Within r2SCAN meta-GGA, CrB-type BNi is found to have a mean on site force constant (Ni) of 178 N/m and a mean on site force constant (B) of 209 N/m.
Mobile holes (h⁺) in K₂O₃Ti [Cmcm, orthorhombic] was studied in r2SCAN + spin-orbit coupling, where its Seebeck coefficient at 600 K (doping 1e+18 per cm³) equals 793 μV/K, its Seebeck coefficient at 600 K (doping 1e+19 per cm³) equals 595 μV/K, its Seebeck coefficient at 600 K (doping 1e+20 per cm³) equals 398 μV/K and its Seebeck coefficient at 600 K (doping 1e+21 per cm³) equals 208 μV/K.
Sr2LaV3O9 [C2/m] was studied in r2SCAN+U (remark: has imaginary modes; without LO-TO splitting), where its highest zone-center phonon frequency equals 737 cm⁻¹.
GaInP₂S₈ [P222, orthorhombic] was studied in r2SCAN and r2SCAN+rVV10 (remark: signs depend on the cell's orientation), where its ions' part of the Pockels coefficient (r41) equals -1.77 pm/V, its ions' part of the Pockels coefficient (r52) equals -0.42 pm/V and its ions' part of the Pockels coefficient (r63) equals -0.26 pm/V.